1. SnFeSbO6 (P4_2nm, #102): r2SCAN+U and HSE06 (remark: signs depend on the cell's orientation) piezoelectric constant e15 -0.03 C/m2, piezoelectric constant e31 0.00 C/m2, piezoelectric constant e33 0.02 C/m2
2. Mg2VO5B (Pbam, #55): r2SCAN+U (remark: without LO-TO splitting) highest optical phonon frequency at Γ 1346 1/cm
3. CaScIrO6 (P-31c): r²SCAN √⟨u_c²⟩ of Ca at 298 K 0.081 Å, root mean square atomic displacement (Ca, ⊥ c, 298 K) 0.093 Å, √⟨u_c²⟩ of Sc at 298 K 0.110 Å, root mean square atomic displacement (Sc, ⊥ c, 298 K) 0.076 Å, √⟨u_c²⟩ of Ir at 298 K 0.084 Å, root mean square atomic displacement (Ir, ⊥ c, 298 K) 0.063 Å
4. LiPdGaF6 (P-31c), at 300 K: r²SCAN cubic force at classical thermal amplitudes (% of harmonic) 21, percentage of the inverse lifetime of heat-carrying phonons due to four-phonon collisions 7, percentage contribution of tunneling to thermal conductivity 7
5. HfB12 (Fm-3m, #225): r²SCAN phonon free energy at 50 K 118 meV atom⁻¹, phonon free energy at 100 K 117 meV atom⁻¹, phonon free energy at 200 K 113 meV atom⁻¹, phonon free energy at 298 K 105 meV atom⁻¹, phonon free energy at 600 K 55 meV atom⁻¹, phonon free energy at 1000 K -59 meV atom⁻¹
6. NiC2O4 (P21/c), at 600 K: r2SCAN+U median phonon group velocity (heat-carrying modes, κ_max direction) 3.3 km/s, median lifetime of heat-carrying phonons along the direction of highest thermal conductivity 1.8 ps
7. Zr2RuPdSb2 (I-42d), electrons: HSE06 with spin–orbit coupling Seebeck coefficient at 900 K and a carrier concentration of 1e+18 cm⁻³ -626 μV K⁻¹, Seebeck coefficient at 900 K and a carrier concentration of 1e+19 cm⁻³ -465 μV K⁻¹, Seebeck coefficient at 900 K and a carrier concentration of 1e+20 cm⁻³ -272 μV K⁻¹, Seebeck coefficient at 900 K and a carrier concentration of 1e+21 cm⁻³ -108 μV K⁻¹
8. TaO2 (I4_1/a, #88): r²SCAN wavenumber ν̃ of the most intense IR line 593 1/cm, intensity of the strongest IR band 1551 km/mol, ΣI_IR 3690 km/mol, ω_LO,max 755 1/cm